When Si: silicon with 3 O and 1 Si added, structure 52ef87 is calculated with PBEsol, the energy from the start is -0.64 eV.

We ran r²SCAN on HfO2: monoclinic HfO2 with 1 Si added, and 1 Hf and 2 O removed, in charge state +2, structure e65bf1 and found that its energy from the start is -0.66 eV.